First-principles data

An arsenic-on-gallium antisite defect (AsGa) in chalcopyrite AlGaAs2 was studied in DD-RSH-CAM (remark: further charges may be stable), where its transition level ε(+/2+) measured from the VBM equals 0.61 eV, its transition level ε(+/2+) measured down from the CBM equals 1.52 eV, its transition level ε(0/+) measured from the VBM equals 1.05 eV and its transition level ε(0/+) measured down from the CBM equals 1.09 eV. Within DFT (r2SCAN), the (100) facet of CsCl-type InRh (a half-occupied layer of In termination above Rh) is found to have a surface energy of 1.53 J/m2.